Computed values

compound  space group  case  theory  remark  result
Y₂Sc₃InN₆  No. 25  -  HSE06 hybrid DFT  -  calculated widest DOS gap near the Fermi level E_F 1.494 eV; calculated highest occupied to lowest unoccupied eigenvalue gap 1.494 eV
VCrMnGe  No. 216  -  r2SCAN meta-GGA  doubtful  ΔE_f -0.16 eV/atom
Sc₂Mn₂Fe₃CoC₂  No. 69  -  HSE12  doubtful: it includes the strain energy of another functional's geometry  mixing enthalpy with respect to P4/mmm ScMnCo₂C and P4/mmm ScMnFe₂C 39.12 meV atom⁻¹
Li₂ZnSiSeSTe₂  No. 1  -  GGA-PBEsol  -  volumetric mass density 4.123 g/cm3; ⟨d_NN⟩ 2.350 Å; unit cell dimension a 5.553 Å; lattice parameter b 5.684 Å; cell parameter along the c axis 7.132 Å; average distance d_avg from Se to the 4 nearest atoms 2.445 Å
ScInSe2  R-3m  (11-20) surface, 7.7 Å film  HSE06 hybrid DFT  -  ⟨d_NN⟩ 2.722 Å; height difference between the highest and lowest nuclei in the film 6.143 Å; minimum nearest-neighbour distance 2.557 Å
Mo₂Re₂S₅Te₂Se  No. 6  -  PET-MAD-S 1.6 (machine-learned potential)  doubtful: it includes the strain energy of another functional's geometry  mixing enthalpy with respect to Pm Mo₂Re₂S₅Te₃ and Pm Mo₂Re₂S₅Se₃ 0.777 meV atom⁻¹
Sc₂NbZn  No. 123  Ti-for-Nb substitution, 1 in 8  r2SCAN meta-GGA  doubtful: the average over energy may be far from the value at the Fermi level itself, and can even change the other way  density of states within about 0.4 eV of the Fermi energy 0.853 states/eV per atom
Sc₄BiSe₂  No. 11  neutral Sc vacancy defect (8-fold site), 28-atom cell  r2SCAN meta-GGA  -  largest displacement of a host atom 0.205 Å
FeCo4Ni4  I4/mmm  (001) surface, 5.2 Å film  r2SCAN meta-GGA  -  specific surface energy 2.55 J/m^2
CoOsF6  R-3  (11-20) surface, 7.8 Å film  CHGNet 0.3.0 (machine-learned potential)  -  specific surface energy 0.67 J/m^2
NiCu5Al6  Cmmm  neutral Cu vacancy (site 2 of 3), 36-atom cell, from the pure elements  r2SCAN meta-GGA  -  formation energy E_f 0.07 eV
Cu3Au-type TaIr₃  -  Ag-for-Ir substitution, 1 in 24  r2SCAN meta-GGA  -  substitution energy E_sub 2.27 eV
SrNi₆P₂  No. 123  neutral Ni-on-P antisite, 36-atom cell, from the pure elements  SevenNet-0 (machine-learned potential)  -  formation energy E_f 2.64 eV
TaVMo  P4/nmm  (100) surface, 6.2 Å film  GGA-PBEsol  -  workfunction 3.92 eV
Hf₅Sn₄  No. 193  neutral Hf vacancy defect (7-fold site), 36-atom cell, Hf-rich  GGA-PBEsol  -  formation energy E_f 1.93 eV
MoCo₅Pt₆  No. 71  (0 0 1)-oriented surface, 17.0 Å film  PET-OMat-S (machine-learned potential)  -  specific surface energy 2.13 J/m^2
Ta₄NbPt  No. 38  -  MACE-MPA-0 (machine-learned potential)  -  mean atomic volume 17.8 Å³/atom
Ga₂BP₃  No. 8  (0 1 0)-oriented surface, 16.3 Å film  r2SCAN meta-GGA  -  ⟨d_NN⟩ 2.114 Å; height difference between the highest and lowest nuclei in the film 15.21 Å; minimum nearest-neighbour distance 1.959 Å
TiTaMoRh  F-43m  -  optB88-vdW  -  calculated band gap E_g 0.00 eV
MnCr2GeSe6  R3  neutral Se vacancy (site 2 of 2), 30-atom cell, from the pure elements  GGA-PBEsol  -  formation energy E_f 2.08 eV
K₂SrSnCl₆  No. 146  -  HSE06 hybrid DFT  -  calculated widest DOS gap near the Fermi level E_F 4.713 eV; calculated highest occupied to lowest unoccupied eigenvalue gap 4.713 eV
HfV6Sn6  P6/mmm  (10-11) surface, 4.1 Å film  PET-MAD-S 1.6 (machine-learned potential)  -  specific surface energy 1.37 J/m^2
BaSr₂Fe₂SnO₉  No. 164  -  DFT-LDA  doubtful: it includes the strain energy of another functional's geometry  ΔE_f -2.38 eV/atom
AgPd2AuO4  P2/m  neutral O vacancy (4-fold site), 24-atom cell, from the pure elements  r2SCAN+rVV10  -  formation energy E_f 1.96 eV